Compound & Symmetry & Theory & Result \\
\hline
6H-perovskite CoBa₃Sb₂O₉ & - & r2SCAN+U & sizes of spin moments (with spin-orbit coupling, Co) 2.63 μB \\
K2Np(BO3)2 & R-3m & r²SCAN & sizes of spin moments (with spin-orbit coupling, Np) 2.48 μB \\
monoclinic PuCe₅P₆ & C2/m, #12 & r²SCAN & sizes of spin moments (with spin-orbit coupling, Ce) 0.83 μB; sizes of spin moments (with spin-orbit coupling, Pu) 4.54 μB \\
orthorhombic In₆HfSc₅ & Immm, #71 & r²SCAN & sizes of spin moments (with spin-orbit coupling, Sc) 0.42 μB; sizes of spin moments (with spin-orbit coupling, Hf) 0.53 μB \\
Ba4PuN5 & I4 & r²SCAN & sizes of spin moments (with spin-orbit coupling, Pu) 1.19 μB \\
tetragonal Tl₉CmTe₆ & I4/m, #87 & r2SCAN+rVV10 & sizes of spin moments (with spin-orbit coupling, Cm) 6.68 μB \\
tetragonal IrCsO₄ & I4₁/a, #88 & r²SCAN & sizes of spin moments (with spin-orbit coupling, Ir) 0.54 μB; sizes of spin moments (with spin-orbit coupling, O) 0.24 μB \\
tetragonal Pt₆MnMg & P4/mmm, #123 & r²SCAN & sizes of spin moments (with spin-orbit coupling, Mn) 4.04 μB; net spin moment (with spin-orbit coupling) 4.25 μB per formula unit \\